Formula & Symmetry & Case & Functional & Remark & E$_{vac}$ − E$_{VBM}$ [eV] & measured \\
\hline
zinc-blende InSb & F-43m & (110) surface, 11.7 Å film & HSE06 & - & 4.91 & ionisation energy = 4.77 eV (single crystal, (110) face, 300 K, p-type, 5e14 cm-3, photoelectric emission) \\
monoclinic Sb$_{4}$Se$_{3}$Te$_{3}$ & P2/m & atomically thin sheet, N = 2 layers & r2SCAN & - & 5.04 & - \\
trigonal PtPBr & P3m1 & atomically thin sheet, N = 3 layers & PBE+D3(BJ) & doubtful & 5.09 & - \\
LuTaO4 & P2/c & (001) surface, 5.2 Å film & HSE06@PBE & - & 8.04 & - \\
rhombohedral AlGaP$_{2}$(11$\bar{2}$0) slab & R3m & thickness t = 11.6 Å & HSEsol & - & 6.04 & - \\
AgAlO2 & P63/mmc & (11-20) surface, 7.2 Å film & PBEsol & - & 5.23 & - \\
orthorhombic hafnium(IV) silicate(010) slab & Cmmm & thickness t = 6.6 Å & PBEsol & - & 7.32 & - \\
open-framework elemental silicon (Si24) & - & (001) facet, H-terminated 6.3 Å slab & HSE06 & - & 4.88 & - \\
GaRbF$_{4}$ & - & thin (100)-oriented layer, ca. 7 Å thick, in the ordered crystal's own setting, outermost F sites occupied by Cl & PBE & - & 8.01 & - \\
orthorhombic Ga$_{3}$AsSb$_{2}$(010) slab & Imm2 & thickness t = 19.0 Å & r2SCAN+D4 & - & 4.74 & - \\
monoclinic hafnium titanate(010) slab & P2$_{1}$/m & thickness t = 7.7 Å & HSE03 & - & 8.35 & - \\
monoclinic BiSb$_{3}$Se$_{3}$Te$_{3}$ & Pm & atomically thin sheet, 1L & PBE+D3(BJ) & doubtful & 4.93 & - \\
2H-stannic sulfide & P$\bar{3}$m1 & atomically thin sheet, N = 3 layers & r2SCAN+D3(BJ) & - & 6.98 & SnS2 (P-3m1): ionisation energy = 6.54 eV \\
β-hafnium nitride iodide & - & atomically thin sheet, 1L & PBE & - & 4.76 & - \\
tetragonal Pb$_{5}$SeTe$_{4}$(110) slab & I4/mmm & thickness t = 9.6 Å & PBE & - & 4.19 & - \\
cubic PtRbCsCl$_{6}$(110) slab & F$\bar{4}$3m & thickness t = 7.4 Å & PBEsol & - & 6.77 & - \\
InI & Cmcm & (100) surface, 7.1 Å film & PBEsol & - & 5.00 & - \\
hexagonal lutetium(III) oxide(0001) slab & - & thickness t = 5.7 Å & HSE06@PBE & - & 7.93 & - \\
tetragonal gallium(III) phosphate(100) slab & I$\bar{4}$ & thickness t = 7.5 Å & PBE & - & 8.46 & - \\
gallium monoselenide & - & atomically thin sheet & r2SCAN & - & 6.12 & - \\
Y2Si3N4O3 & P-421m & (100) surface, 3.8 Å film & PBE & - & 4.97 & - \\
monoclinic AlGaInBSb$_{4}$(010) slab & Cm & thickness t = 4.3 Å & LDA & - & 5.24 & - \\
monoclinic SnSSe & P2$_{1}$/m & atomically thin sheet, N = 3 layers & LDA & - & 6.20 & - \\
boron monophosphide & - & atomically thin sheet & HSE06 & - & 5.41 & - \\